{"formula": "CH2OH adsorbed on Rh(111) precovered with 9.9 CO per nm²", "case": "1.01 nm² cell", "xc": "rev-vdW-DF2", "nearest-neighbour C_ads–Rh_surf distance [Å]": 2.18, "intramolecular C–H bond length of the adsorbed species [Å]": 1.09, "intramolecular C–O bond length of the adsorbed species [Å]": 1.37, "intramolecular O–H bond length of the adsorbed species [Å]": 0.99}